orthorhombic HfO2 [Pbca], nitrogen dopant on an oxygen site (N_{O}) (4-fold site), 1 in 32
functional: PBEsol
substitution energy E_sub: 5.48 eV

monoclinic Pb3ZrTi2O9 [Cm], nitrogen dopant on an oxygen site (N_{O}) (site 3 of 6), 1 in 18
functional: r²SCAN
remark: doubtful: it includes the strain energy of another functional's geometry
substitution energy E_sub: 5.44 eV

orthorhombic W3MoSe6Te2 [Pmm2], iodine dopant on a tellurium site (I_{Te}), 1 in 4
functional: LDA
remark: doubtful: it includes the strain energy of another functional's geometry
substitution energy E_sub: 0.62 eV

rhombohedral SiTiN2 [R-3m], tungsten dopant on a titanium site (W_{Ti}), 1 in 7
functional: PBE
substitution energy E_sub: 3.10 eV

trigonal In2GaAl3N6 [P3m1], selenium dopant on a nitrogen site (Se_{N}) (site 6 of 6), 1 in 18
functional: PBE
substitution energy E_sub: 1.80 eV

tetragonal SrAg2AlSb [I4mm], barium dopant on a strontium site (Ba_{Sr}), 1 in 5
functional: PET-OMAD-S (machine-learned potential)
substitution energy E_sub: 0.04 eV

Heusler LiAg2Sn, hafnium dopant on a tin site (Hf_{Sn}), 1 in 8
functional: PBEsol
substitution energy E_sub: 1.74 eV

trigonal Al2NP [P3m1], germanium dopant on an aluminum site (Ge_{Al}) (3-fold site), 1 in 18
functional: MACE-MPA-0 (machine-learned potential)
substitution energy E_sub: 2.47 eV

MoSTe, bismuth dopant on a tellurium site (Bi_{Te}) in a sheet, 1 in 12
functional: LDA
remark: doubtful: it includes the strain energy of another functional's geometry
substitution energy E_sub: 1.24 eV

rhombohedral ordered Si0.5Ge0.25Sn0.25 [R3m], antimony dopant on a tin site (Sb_{Sn}), 1 in 7
functional: LAK
remark: doubtful: it includes the strain energy of another functional's geometry
substitution energy E_sub: 0.68 eV

trigonal ordered SnS1.5Se0.5 [P3m1], phosphorus dopant on a sulfur site (P_{S}) (site 3 of 3), 1 in 12
functional: PBE+D3(BJ)
substitution energy E_sub: 2.03 eV

TlGaSeTe [R3m], Br substituting for Te, 1 in 7
functional: PET-MAD-S 1.6+D3(BJ) (machine-learned potential)
substitution energy E_sub: -0.01 eV

trigonal Bi2Se [P-3m1], phosphorus dopant on a selenium site (P_{Se}) (6-fold site), 1 in 12
functional: PBEsol
substitution energy E_sub: 1.34 eV

tetragonal Co9S8 [I4/mmm], phosphorus dopant on a sulfur site (P_{S}) (4-fold site), 1 in 16
functional: PET-OMat-S (machine-learned potential)
substitution energy E_sub: 0.32 eV

trigonal ordered Ga0.75Al0.25As [P3m1], silicon dopant on an aluminum site (Si_{Al}), 1 in 4
functional: PBE
substitution energy E_sub: 1.54 eV

Ta2Nb2C3 [R3m], Hf substituting for Ta (3-fold site), 1 in 8
functional: SevenNet-l3i5 (machine-learned potential)
substitution energy E_sub: -0.45 eV

marcasite-type RuSb2 [Pnnm], bismuth dopant on an antimony site (Bi_{Sb}), 1 in 16
functional: PBEsol
substitution energy E_sub: 0.60 eV

tetragonal Ag2CuAl9 [P4/mmm], zinc dopant on an aluminum site (Zn_{Al}) (site 2 of 4), 1 in 36
functional: PBEsol
substitution energy E_sub: -0.04 eV

trigonal TaNbVN3 [P3m1], sodium dopant on a tantalum site (Na_{Ta}), 1 in 4
functional: SevenNet-0 (machine-learned potential)
substitution energy E_sub: 1.50 eV

GeSi7 [Amm2], Bi substituting for Ge, 1 in 4
functional: PBE
remark: doubtful: it includes the strain energy of another functional's geometry
substitution energy E_sub: 1.56 eV

trigonal Na2PdC2 [P-3m1], phosphorus dopant on a carbon site (P_{C}), 1 in 12
functional: MACE-MPA-0+D3(BJ) (machine-learned potential)
substitution energy E_sub: 0.43 eV

triclinic Co3Ni2Si10 [P-1], copper dopant on a nickel site (Cu_{Ni}), 1 in 4
functional: r²SCAN
substitution energy E_sub: 1.62 eV

trigonal Pb3BrI5 [P3m1], tellurium dopant on an iodine site (Te_{I}) (site 1 of 5), 1 in 20
functional: revTPSS
remark: doubtful: it includes the strain energy of another functional's geometry
substitution energy E_sub: 1.86 eV

tsumoite (BiTe), lead dopant on a bismuth site (Pb_{Bi}) (site 1 of 3), 1 in 18
functional: LDA
remark: doubtful: it includes the strain energy of another functional's geometry
substitution energy E_sub: -0.09 eV

trigonal LaCl3 [P-3], sulfur dopant on a chlorine site (S_{Cl}), 1 in 18
functional: WC
remark: doubtful: it includes the strain energy of another functional's geometry
substitution energy E_sub: 2.87 eV

orthorhombic In2Al2N3P [Pmm2], magnesium dopant on an aluminum site (Mg_{Al}) (next to 2 N), 1 in 8
functional: r²SCAN
remark: doubtful: it includes the strain energy of another functional's geometry
substitution energy E_sub: 0.43 eV

tetragonal WSi2 [I4/mmm], nickel dopant on a silicon site (Ni_{Si}), 1 in 18
functional: MACE-MPA-0 (machine-learned potential)
substitution energy E_sub: 0.79 eV

tetragonal Hf2TiC3 [I4/mmm], nitrogen dopant on a carbon site (N_{C}) (next to 5 Hf and 1 Ti), 1 in 15
functional: PBEsol
substitution energy E_sub: -2.33 eV

vacancy-ordered double perovskite Cs2TeCl6 [Fm-3m], indium dopant on a tellurium site (In_{Te}), 1 in 4
functional: r²SCAN+D4
substitution energy E_sub: -1.56 eV

trigonal TiMo3Se3Te5 [P3m1], bismuth dopant on a selenium site (Bi_{Se}) (site 3 of 3), 1 in 9
functional: LDA
remark: doubtful: it includes the strain energy of another functional's geometry
substitution energy E_sub: 1.76 eV

NaScO2 [R-3m], Cd substituting for Na, under +4.5% of biaxial strain in the (0001) plane, 1 in 7
functional: LDA
remark: doubtful: it includes the strain energy of another functional's geometry
substitution energy E_sub: 3.19 eV

tetragonal Ni3CuAl4 [P4/mmm], lithium dopant on a nickel site (Li_{Ni}) (site 2 of 3), 1 in 12
functional: PBEsol
substitution energy E_sub: 1.09 eV